- tetragonal Ca3Cu2O4Cl2 [I4/mmm]: r2SCAN+rVV10 enthalpy of formation -2.3 eV/atom